First-principles data

DFT (PBEsol) run on monoclinic SiGe2Sb4 [P21/m] finished: near-Fermi-level density of states (DOS, window half-width ≈ 0.4 eV) = 0.352 states/eV per atom
r2SCAN meta-GGA run on trigonal NbSi5C6 [P3m1], -1.6% (0001) biaxial strain finished: near-Fermi-level density of states (DOS, window half-width ≈ 0.4 eV) = 0.188 states/eV per atom, E_strain = 9.798 meV/atom, ⟨σ∥⟩ (tension positive) = -9.300 GPa